DFT results

- Zr8Pt2In3Ga3 [I4/mmm]: r2SCAN+D3(BJ)+SOC (remark: doubtful: it includes the strain energy of another functional's geometry) mixing enthalpy with respect to P4/mmm Zr4PtIn3 and P4/mmm Zr4PtGa3 25.84 meV/atom